Computed values

[revPBE] CrNbS4 in Cmmm, spins ferromagnetic: net magnetic moment μ = 0.45 Bohr magnetons per atom
[PBEsol] MgCo2O3 in P3m1, at 16 GPa: volume per atom = 10.1 Å3/atom